Calculated properties

Calculations on the complex formed by As replacing N and Li replacing Ga (As_N–Li_Ga) in hexagonal gallium mononitride (lowest formation energy configuration for each q) with DD-r²SCAN (remark: not checked against measurements) yield a relaxation volume at charge -1, Fermi level at the top of the valence band of 13.8 Å³, a charge-state -1 relaxation volume, Fermi level pinned to the conduction band edge of 7.7 Å³, a dE_f/dε_∥ ((001) biaxial strain, tension positive, charge state -1, EF = E_VBM) of -357 meV/% and a slope of defect formation energy vs. tensile strain, uniaxial stress along [100], charge -1, Fermi level at the valence band edge of -120 meV/%. With HSE06 hybrid DFT, we obtain for the complex formed by Au on a lattice site and S on a lattice site (Au_Si–S_Si) in c-elemental silicon (lowest formation energy configuration for each q) a relaxation volume of the defect with charge 0 of 2.7 Å³, a lower bound over defect orientations of the formation energy change per unit tensile biaxial strain in the (001) plane, defect charge 0 of -67 meV/%, a biaxial strain coefficient of the defect formation energy ((001) plane, tensile positive), highest value over all orientations, charge state 0 of 3 meV/%, a rate of change of the formation energy with uniaxial-stress tensile strain along [110], q = 0, lowest value over orientations of -50 meV/% and a dE_f/dε for uniaxial stress ∥ [110] (ε > 0 in tension, q = 0, max. over orientations) of 31 meV/%. Calculations on the complex formed by Al replacing La and Si replacing La (Al_La–Si_La) in hexagonal lanthanum sesquioxide (lowest formation energy configuration for each q) with r2SCAN meta-GGA (remark: depends on the cell's size; not checked against measurements) yield a relaxation volume at charge -1, Fermi level at the top of the valence band of 1.4 Å³, a charge-state -1 relaxation volume, Fermi level pinned to the conduction band edge of 1.1 Å³, a dE_f/dε_∥ ((001) biaxial strain, tension positive, charge state -1, EF = E_VBM) of 126 meV/%, a lowest slope of formation energy vs. tensile strain among defect orientations, uniaxial stress along [100], charge -1, Fermi level at the valence band maximum of 9 meV/% and a max ∂E_form/∂ε for [100] uniaxial stress, tension positive, maximum taken over orientations, charge state q = -1, εF = VBM of 53 meV/%. With DD-r²SCAN, we obtain for Co replacing Y (Co_Y) in bixbyite yttrium sesquioxide (lowest formation energy configuration for each q) (remark: not checked against measurements) a relaxation volume of the defect with charge 0 of -13.0 Å³.